According to r²SCAN ΔSCF on r²SCAN+rVV10 geometries, an F atom (bonded to Mo; accepting an H bond from N, accepting an H bond from O; one of 4 alike) of intact adsorbed MoF6 on HfO2(001) (monoclinic, aminated, 3.8 bridging NH2 + 3.8 bridging OH per nm²) (areal coverage of 0.95 per square nanometer) (remark: not checked against measurements; the surface is metastable, as it has a lower form; at best metastable, as a reacted form is lower) has a ΔBE(F 1s) vs. F bonded to Mo in MoF6(g) of -3.63 eV, an initial-state term of ΔEB(F 1s) relative to F attached to Mo in MoF6 gas of -2.25 eV and a F 1s BE shift due to final-state effects, referenced to F bound to Mo in MoF6 vapor of -1.38 eV.